With optB88-vdW, we obtain for monoclinic ordered Cd0.25Hg0.5Zn0.25S [Cm, No. 8] a calculated E_g of 0.26 eV.
With TM, we obtain for Lu2RuNi3 [R-3m] (-2.4% biaxial strain in the (10-10) plane) a calculated E_g of 0.00 eV.
Calculations on rhombohedral YOCl [R-3m, No. 166] with HSE06+D3 yield a calculated E_g of 5.85 eV.
Calculations on orthorhombic Al4RuNbTi2 [Pmmm, No. 47] with HSE12 yield a calculated E_g of 0.00 eV.
Calculations on monoclinic La4MgCa5 [P2/m, No. 10] with DFT-HSE06 yield a calculated E_g of 0.00 eV.
With r2SCAN+D3(BJ)+SOC, we obtain for orthorhombic In4P3Bi [Amm2, No. 38] a calculated E_g of 0.00 eV.
With DFT-HSE06, we obtain for trigonal Sn2Ir2Mg [P-3m1, No. 164] (+1.5% biaxial strain parallel to (11-20), zero out-of-plane strain) a calculated E_g of 0.00 eV.
With HISS, we obtain for hexagonal PdCeP [P63/mmc, No. 194] a calculated E_g of 0.00 eV.
Calculations on WGa [Cmcm] with HISS yield a calculated E_g of 0.00 eV.
With vdW-DF-C09, we obtain for YGaAl2N4 [Cm] (on the lattice of ScGaAl2N4) a calculated E_g of 2.50 eV.
Calculations on orthorhombic Sn3VO8 [Immm, No. 71] with HSEsol yield a calculated E_g of 2.98 eV.
With DFT-HSE06, we obtain for rhombohedral ordered Mg0.75Cd0.25Se0.5Te0.5 [R3m, No. 160] a calculated E_g of 2.08 eV.